SnSi5 (P3m1) ((0001) biaxial strain, ε = -1.5%) was studied in DFT (LDA), where its calculated band gap equals 0.00 eV.